{"formula": "La2InGe (010)", "sg": "#38", "case": "9.2 Å thick layer", "xc": "HSE06", "remark": "doubtful: it includes the strain energy of another functional's geometry", "surface energy [J/m^2]": 1.08}
{"formula": "ScRh3 (111)", "sg": "#221", "case": "4.5 Å thick layer", "xc": "r2SCAN+SOC", "surface energy [J/m^2]": 2.04}
{"formula": "Ru2Ni2Cu (110)", "sg": "#139", "case": "5.5 Å thick layer", "xc": "PET-OMat-S (machine-learned potential)", "surface energy [J/m^2]": 2.45}
{"formula": "KBiSSe (11-20)", "sg": "#160", "case": "8.3 Å thick layer", "xc": "LDA", "remark": "doubtful: it includes the strain energy of another functional's geometry", "surface energy [J/m^2]": 0.46}
{"formula": "SrAl2H2 (11-20)", "sg": "#164", "case": "9.0 Å thick layer", "xc": "HSE06", "remark": "doubtful: it includes the strain energy of another functional's geometry", "surface energy [J/m^2]": 1.19}
{"formula": "ScSbTe (100)", "sg": "#62", "case": "15.0 Å thick layer", "xc": "HSE06", "remark": "doubtful: it includes the strain energy of another functional's geometry", "surface energy [J/m^2]": 0.94}
{"formula": "VMoAs4 (010)", "sg": "#8", "case": "9.8 Å thick layer", "xc": "HSE12s", "remark": "doubtful: it includes the strain energy of another functional's geometry", "surface energy [J/m^2]": 1.54}
{"formula": "LaRhPdSbAs (100)", "sg": "#129", "case": "17.9 Å thick layer", "xc": "HSE06", "remark": "doubtful: it includes the strain energy of another functional's geometry", "surface energy [J/m^2]": 1.14}
{"formula": "CaHSBr (11-20)", "sg": "#186", "case": "4.3 Å thick layer", "xc": "LDA", "remark": "doubtful: it includes the strain energy of another functional's geometry", "surface energy [J/m^2]": 0.31}
{"formula": "HfGaAl (100)", "sg": "#129", "case": "9.6 Å thick layer", "xc": "LDA", "surface energy [J/m^2]": 1.94}
{"formula": "GdVO3", "sg": "Pnma", "case": "(100) surface, 5.6 Å film", "xc": "r2SCAN", "remark": "not the ground state; doubtful: it includes the strain energy of another functional's geometry", "surface energy [J/m^2]": 1.48}
{"formula": "Hf6C3N2O (100)", "sg": "#12", "case": "6.8 Å thick layer", "xc": "PBEsol", "surface energy [J/m^2]": 2.11}
{"formula": "Sc2AlSi2 (100)", "sg": "#127", "case": "19.6 Å thick layer", "xc": "PBEsol", "surface energy [J/m^2]": 1.65}
{"formula": "Fe2Al (101)", "sg": "#139", "case": "13.6 Å thick layer", "xc": "N12", "remark": "doubtful: it includes the strain energy of another functional's geometry", "surface energy [J/m^2]": 2.56}
{"formula": "Sc2AgGa2 (010)", "sg": "#12", "case": "6.3 Å thick layer", "xc": "MACE-MPA-0 (machine-learned potential)", "surface energy [J/m^2]": 1.24}
{"formula": "ScV2B6", "sg": "P6/mmm", "case": "(10-10) surface, 9.1 Å film", "xc": "HSEsol", "remark": "doubtful: it includes the strain energy of another functional's geometry", "surface energy [J/m^2]": 4.45}
{"formula": "Co4Ni5 (001)", "sg": "#139", "case": "3.5 Å thick layer", "xc": "EAM (force field)", "surface energy [J/m^2]": 2.01}
{"formula": "Cu2HfSe2Te (110)", "sg": "#12", "case": "11.5 Å thick layer", "xc": "r2SCAN+rVV10", "remark": "doubtful: it includes the strain energy of another functional's geometry", "surface energy [J/m^2]": 0.70}
{"formula": "ZrTiN (010)", "sg": "#12", "case": "7.9 Å thick layer", "xc": "r2SCAN+rVV10", "surface energy [J/m^2]": 2.54}
{"formula": "ScNi2P2", "sg": "I4/mmm", "case": "(100) surface, 7.4 Å film", "xc": "HSE06", "remark": "doubtful: it includes the strain energy of another functional's geometry", "surface energy [J/m^2]": 1.69}
{"formula": "Ti2TaZn (110)", "sg": "#123", "case": "6.8 Å thick layer", "xc": "BEEF-vdW", "remark": "doubtful: it includes the strain energy of another functional's geometry", "surface energy [J/m^2]": 1.99}
{"formula": "ordered ZnSe0.2Te0.8 (100)", "sg": "#119", "case": "8.5 Å thick layer", "xc": "vdW-DF2", "remark": "doubtful: it includes the strain energy of another functional's geometry", "surface energy [J/m^2]": 0.27}
{"formula": "Hf5CN4", "sg": "C2/m", "case": "(100) surface, 18.5 Å film", "xc": "HSE06", "remark": "doubtful: it includes the strain energy of another functional's geometry", "surface energy [J/m^2]": 2.58}
{"formula": "La2RuSi (11-20)", "sg": "#160", "case": "4.2 Å thick layer", "xc": "r2SCAN", "surface energy [J/m^2]": 0.95}
{"formula": "TaNbInC (11-20)", "sg": "#187", "case": "6.3 Å thick layer", "xc": "r2SCAN+SOC", "remark": "doubtful: it includes the strain energy of another functional's geometry", "surface energy [J/m^2]": 2.31}
{"formula": "Na3GaI4 (100)", "sg": "#139", "case": "6.4 Å thick layer", "xc": "r2SCAN", "surface energy [J/m^2]": 0.11}
{"formula": "Sc3HfC2S2 (11-20)", "sg": "#156", "case": "5.1 Å thick layer", "xc": "PET-OMat-S (machine-learned potential)", "surface energy [J/m^2]": 1.90}
{"formula": "KGeO6I (11-20)", "sg": "#149", "case": "7.6 Å thick layer", "xc": "TM", "remark": "doubtful: it includes the strain energy of another functional's geometry", "surface energy [J/m^2]": 1.04}
{"formula": "Pd2Al (001)", "sg": "#62", "case": "15.6 Å thick layer", "xc": "LDA", "remark": "doubtful: it includes the strain energy of another functional's geometry", "surface energy [J/m^2]": 2.06}
{"formula": "Zr2Ni2Au (101)", "sg": "#127", "case": "10.4 Å thick layer", "xc": "EAM (force field)", "surface energy [J/m^2]": 1.86}
{"formula": "CrAl12", "sg": "Im-3", "case": "(001) surface, 3.7 Å film", "xc": "HSE06", "remark": "doubtful: it includes the strain energy of another functional's geometry", "surface energy [J/m^2]": 1.01}
{"formula": "ZrCr6Ge6 (10-11)", "sg": "#191", "case": "7.6 Å thick layer", "xc": "r2SCAN+rVV10", "remark": "doubtful: it includes the strain energy of another functional's geometry", "surface energy [J/m^2]": 1.59}